Calculated properties

## bare Ru(0001) slab, bis(2,4-dimethylpentadienyl)ruthenium adsorbed on a full inhibitor layer of (dimethylamino)trimethylsilane (bound by SiMe3(NMe2) → SiC5H14N* + ½ H2; 1.9 per nm²), less one molecule per cell,, 1.57 nm² of surface per supercell
transition-state theory on rev-vdW-DF2//r²SCAN+rVV10 results
remark: not checked against measurements; the inhibitors move aside, over an unknown barrier; with estimated vibrations
Arrhenius activation energy of molecular desorption at 250 °C: 1.86 eV
lg(k_des/s⁻¹), molecular desorption, T = 150 °C: -2.5
lg(k_des/s⁻¹), molecular desorption, T = 250 °C: 1.7
lg(k_des/s⁻¹), molecular desorption, T = 350 °C: 4.6

## amorphous Si3N4, surface groups: 4.3 NH2/nm² + 4.3 NH/nm², WCl5 adsorbed on a full inhibitor layer of acetylacetone (enol) (bound by Hacac + NH2* → C5H7O2* + NH3; 3.4 per nm²), 1.16 nm² of surface per supercell
transition-state theory on optB88-vdW//r²SCAN+rVV10 results
remark: not checked against measurements; one patch of a glass that a learned potential made; the slab has a lower form; with estimated vibrations
Arrhenius activation energy of molecular desorption at 400 °C: 1.75 eV
lg(k_des/s⁻¹), molecular desorption, T = 250 °C: 2.1
lg(k_des/s⁻¹), molecular desorption, T = 400 °C: 5.9
lg(k_des/s⁻¹), molecular desorption, T = 550 °C: 8.2

## amorphous SiO2 with 4.1 OH per nm², 1-octanethiol adsorbed, 2.90 nm² cell
transition-state theory on rev-vdW-DF2//r²SCAN+rVV10 results
remark: not checked against measurements; one patch of a glass that a learned potential made; the slab has a lower form
Arrhenius activation energy of molecular desorption at 250 °C: 0.88 eV
lg(k_des/s⁻¹), molecular desorption, T = 150 °C: 7.9
lg(k_des/s⁻¹), molecular desorption, T = 250 °C: 9.9
lg(k_des/s⁻¹), molecular desorption, T = 350 °C: 11.3
lg(k_des/s⁻¹), molecular desorption, T = 450 °C: 12.2

## bare Cu(111) slab, RuO4 adsorbed on a full inhibitor layer of 1-hexyne (bound by BuCCH → C6H9* + ½ H2; 6.1 per nm²), less one molecule per cell,, 1.48 nm² of surface per supercell
transition-state theory on optB88-vdW//r²SCAN+rVV10 results
remark: not checked against measurements; the inhibitors move aside, over an unknown barrier; with estimated vibrations
Arrhenius activation energy of molecular desorption at 250 °C: 2.86 eV
lg(k_des/s⁻¹), molecular desorption, T = 150 °C: -17.1
lg(k_des/s⁻¹), molecular desorption, T = 250 °C: -10.6
lg(k_des/s⁻¹), molecular desorption, T = 350 °C: -6.2

## pristine Si(100) with tilted dimers in a p(2×2) arrangement, Si2H6 adsorbed, 1.18 nm² of surface per supercell
transition-state theory on optB88-vdW//r²SCAN+rVV10 results
remark: not checked against measurements
Arrhenius activation energy of molecular desorption at 250 °C: 0.59 eV
lg(k_des/s⁻¹), molecular desorption, T = 150 °C: 8.8
lg(k_des/s⁻¹), molecular desorption, T = 250 °C: 10.1
lg(k_des/s⁻¹), molecular desorption, T = 350 °C: 11.0
lg(k_des/s⁻¹), molecular desorption, T = 450 °C: 11.6

## bare W(110), MoOCl4 adsorbed on a full inhibitor layer of acetylacetone (enol) (bound by Hacac → C5H7O2* + ½ H2; 2.7 per nm²), 1.48 nm² cell
transition-state theory on r²SCAN+rVV10 results
remark: not checked against measurements; each molecule is taken to wait as the bound ion; the adsorbed precursor is ionized, so this holds only at about one per cell; with estimated vibrations
Arrhenius activation energy of molecular desorption at 400 °C: 1.67 eV
base-10 logarithm of the Arrhenius A factor for non-dissociative desorption in s⁻¹ at 400 °C: 16.6
lg(k_des/s⁻¹), molecular desorption, T = 250 °C: 0.5
lg(k_des/s⁻¹), molecular desorption, T = 400 °C: 4.1
lg(k_des/s⁻¹), molecular desorption, T = 550 °C: 6.4

## amorphous HfO2 with 6.7 OH per nm², methoxo(methyl)bis(methylcyclopentadienyl)hafnium adsorbed on a full inhibitor layer of aniline (bound by aniline + OH* → C6H6N* + H2O; 4.2 per nm²), less one molecule per cell,, 1.19 nm² cell
transition-state theory on optB88-vdW//r²SCAN+rVV10 results
remark: not checked against measurements; one patch of a glass that a learned potential made; with estimated vibrations
Arrhenius activation energy of molecular desorption at 250 °C: 1.02 eV
lg(k_des/s⁻¹), molecular desorption, T = 150 °C: 6.6
lg(k_des/s⁻¹), molecular desorption, T = 250 °C: 9.0
lg(k_des/s⁻¹), molecular desorption, T = 350 °C: 10.5

## bare Mo(110) slab, MoO2Br2 adsorbed on a full inhibitor layer of acetylacetone (enol) (bound by Hacac → C5H7O2* + ½ H2; 3.3 per nm²), 1.54 nm² of surface per supercell
transition-state theory on optB88-vdW//r²SCAN+rVV10 results
remark: not checked against measurements; it binds more strongly between the inhibitors; rates may be too high at low temperature; the adsorbed precursor is ionized, so this holds only at about one per cell; with estimated vibrations
Arrhenius activation energy of molecular desorption at 400 °C: 0.73 eV
lg(k_des/s⁻¹), molecular desorption, T = 250 °C: 9.9
lg(k_des/s⁻¹), molecular desorption, T = 400 °C: 11.5
lg(k_des/s⁻¹), molecular desorption, T = 550 °C: 12.5

## amorphous TiO2 with 4.1 OH per nm², MoO2Cl2 adsorbed on a full inhibitor layer of butanethiol (bound by BuSH + OH* → C4H9S* + H2O; 2.7 per nm²), less one molecule per cell,, 1.46 nm² cell
transition-state theory on optB88-vdW//r²SCAN+rVV10 results
remark: not checked against measurements; one patch of a glass that a learned potential made; with estimated vibrations
Arrhenius activation energy of molecular desorption at 400 °C: 1.44 eV
lg(k_des/s⁻¹), molecular desorption, T = 250 °C: 4.0
lg(k_des/s⁻¹), molecular desorption, T = 400 °C: 7.1
lg(k_des/s⁻¹), molecular desorption, T = 550 °C: 9.1

## amorphous MoO3 with 4.1 OH per nm² (a model of molybdenum's native oxide), tris(acetylacetonato)ruthenium adsorbed, 1.46 nm² cell
transition-state theory on r²SCAN+rVV10 results
remark: not checked against measurements; an electron probably moves on adsorption; one patch of a glass that a learned potential made; the adsorbed molecule is an ion
Arrhenius activation energy of molecular desorption at 250 °C: 1.70 eV
base-10 logarithm of the Arrhenius A factor for non-dissociative desorption in s⁻¹ at 250 °C: 19.8
lg(k_des/s⁻¹), molecular desorption, T = 150 °C: -0.4
lg(k_des/s⁻¹), molecular desorption, T = 250 °C: 3.5
lg(k_des/s⁻¹), molecular desorption, T = 350 °C: 6.1
lg(k_des/s⁻¹), molecular desorption, T = 450 °C: 7.9

## AlN(0001) with 3/4 ML NH2 and 1/4 ML NH3 on the top-layer Al atoms, MoOF4 adsorbed, 1.00 nm² of surface per supercell
transition-state theory on HSE06-D3(BJ)//r²SCAN+rVV10 results
remark: not checked against measurements; includes a surface proton's move; the polar slab has an unscreened field
Arrhenius activation energy of molecular desorption at 250 °C: 1.07 eV
lg(k_des/s⁻¹), molecular desorption, T = 150 °C: 5.7
lg(k_des/s⁻¹), molecular desorption, T = 250 °C: 8.2
lg(k_des/s⁻¹), molecular desorption, T = 350 °C: 9.8
lg(k_des/s⁻¹), molecular desorption, T = 450 °C: 11.0

## amorphous Al2O3 with 7.2 OH per nm², tricarbonyl(cycloheptatriene)molybdenum adsorbed on a full inhibitor layer of (dimethylamino)trimethylsilane (bound by SiMe3(NMe2) + H* → SiC3H9* + C2H7N; 2.7 per nm²), 1.11 nm² cell
transition-state theory on r²SCAN+rVV10 results
remark: not checked against measurements; one patch of a glass that a learned potential made; the slab has a lower form; with estimated vibrations
Arrhenius activation energy of molecular desorption at 250 °C: 0.72 eV
base-10 logarithm of the Arrhenius A factor for non-dissociative desorption in s⁻¹ at 250 °C: 17.9
lg(k_des/s⁻¹), molecular desorption, T = 150 °C: 9.4
lg(k_des/s⁻¹), molecular desorption, T = 250 °C: 11.0
lg(k_des/s⁻¹), molecular desorption, T = 350 °C: 12.1

## a-Ta2O5 with a surface OH coverage of 4.7 per nm², HfCl4 adsorbed on a full inhibitor layer of trimethoxy(propyl)silane (bound by Si(nPr)(OMe)3 + H* → SiC5H13O2* + CH4O; 1.6 per nm²), 1.27 nm² of surface per supercell
transition-state theory on HSE06-D3(BJ)//r²SCAN+rVV10 results
remark: not checked against measurements; one patch of a glass that a learned potential made; the slab has a lower form; with estimated vibrations
Arrhenius activation energy of molecular desorption at 250 °C: 1.65 eV
lg(k_des/s⁻¹), molecular desorption, T = 150 °C: -2.5
lg(k_des/s⁻¹), molecular desorption, T = 250 °C: 1.2
lg(k_des/s⁻¹), molecular desorption, T = 350 °C: 3.8

## hydroxylated monoclinic ZrO2(-111), with 4.5 bridging OH per nm², tetrakis(dimethylamido)hafnium adsorbed on a full inhibitor layer of butanethiol (bound by BuSH + OH* → C4H9S* + H2O; 3.0 per nm²), 1.33 nm² cell
transition-state theory on optB88-vdW//r²SCAN+rVV10 results
remark: not checked against measurements; with estimated vibrations
Arrhenius activation energy of molecular desorption at 250 °C: 1.17 eV
lg(k_des/s⁻¹), molecular desorption, T = 150 °C: 5.2
lg(k_des/s⁻¹), molecular desorption, T = 250 °C: 7.8
lg(k_des/s⁻¹), molecular desorption, T = 350 °C: 9.6